Task: estimate the HSE06 result for titanium(IV) carbonate [#147].
Answer: calculated minimum vertical gap between the valence and conduction bands 4.28 eV

Task: estimate the HSE06 result for Ba2NbN3 [C2/c].
Answer: calculated minimum vertical gap between the valence and conduction bands 2.93 eV and bandgap calculated with spin–orbit coupling (SOC) 2.90 eV

Q: What does HSE06 give for Zn2SiTe4 [#82]?
A: The calculated minimum vertical gap between the valence and conduction bands is 1.78 eV and the bandgap calculated with spin–orbit coupling (SOC) is 1.34 eV.

Task: estimate the HSE06 result for Cs4MgF6 [R-3c].
Answer: calculated minimum vertical gap between the valence and conduction bands 7.22 eV